Calculated properties

Mo2TeSSe2 (space group R3m), 2 + 2 superlattice
functional: PBE+D3(BJ)
formation energy: -0.62 eV per atom

Co1 Ge2 La1 Ni1 (space group P4/nmm, No. 129), m/n superlattice, m = 1, n = 1
functional: vdW-DF-C09
formation energy: -0.63 eV per atom

Ga2 N1 P1 V4 (space group P-6m2, No. 187), m/n superlattice, m = 2, n = 2
functional: PBE
formation energy: -0.53 eV per atom

Hf1 O8 Sn1 Ti1 Zr1 (space group P2, No. 3), m/n superlattice, m = 1, n = 1
functional: PBEsol
formation energy: -2.98 eV per atom

Ge1 Si1 Ti2 (space group Pmmm, No. 47)
functional: LDA
formation energy: -0.55 eV per atom

Hf2Zn (space group I4/mmm)
functional: PBEsol
formation energy: -0.18 eV per atom

Hf1 N2 Pb1 (space group Ima2, No. 46)
functional: r²SCAN
formation energy: -0.84 eV per atom

Ge1 Pd1 Pt1 Si1 (space group Pm, No. 6), m/n superlattice, m = 2, n = 2
functional: PBE
formation energy: -0.52 eV per atom

Al1 As2 Bi2 Ga1 In2 (space group Pmm2, No. 25), m/n superlattice, m = 1, n = 1
functional: PBEsol
formation energy: -0.06 eV per atom

C2 Ru6 Sc1 Zr1 (space group P4/mmm, No. 123), m/n superlattice, m = 2, n = 2
functional: SevenNet-0 (machine-learned potential)
formation energy: -0.34 eV per atom

Al1 Ga1 N4 Sc2 (space group P4/mmm, No. 123), m/n superlattice, m = 1, n = 1
functional: PBE
formation energy: -1.13 eV per atom

B2 Hf1 Ti1 (space group Pmc21, No. 26)
functional: PBE
remark: doubtful: it includes the strain energy of another functional's geometry
formation energy: -0.75 eV per atom

Co3SiGe (space group P-6m2), 3 + 3 superlattice
functional: PET-OMat-S (machine-learned potential)
formation energy: -0.19 eV per atom

Mo1 N2 W1 (space group P3m1, No. 156), m/n superlattice, m = 4, n = 4
functional: SevenNet-0 (machine-learned potential)
formation energy: -0.34 eV per atom

As1 P2 Ta3 (space group Imm2, No. 44)
functional: PBEsol
remark: doubtful: it includes the strain energy of another functional's geometry
formation energy: -0.87 eV per atom

Ge1 Hf1 Si1 (space group F222, No. 22)
functional: LAK
remark: doubtful: it includes the strain energy of another functional's geometry
formation energy: -0.31 eV per atom

Nb1 P4 Re2 W1 (space group Pmm2, No. 25), m/n superlattice, m = 2, n = 2
functional: PBEsol
formation energy: -0.50 eV per atom

As3 Ga1 In2 (space group I-4m2, No. 119)
functional: PBE
formation energy: -0.25 eV per atom

LiBiTe2 (space group I41/amd)
functional: AM05
formation energy: -0.48 eV per atom

Be2 Ge1 Nb1 Si1 Y1 (space group P3m1, No. 156), m/n superlattice, m = 1, n = 1
functional: PBE
formation energy: -0.52 eV per atom

Au2 Pd1 Pt1 (space group P-6m2, No. 187), m/n superlattice, m = 2, n = 2
functional: AM05
remark: doubtful: it includes the strain energy of another functional's geometry
formation energy: 0.04 eV per atom

As1 Ga6 P5 (space group Cm, No. 8)
functional: PBEsol
formation energy: -0.39 eV per atom

Co1 Ni1 Pd1 (space group P3m1, No. 156)
functional: PBEsol
formation energy: 0.08 eV per atom

B2 Fe1 Pt1 (space group Pmc21, No. 26)
functional: PET-OMat-S (machine-learned potential)
formation energy: -0.08 eV per atom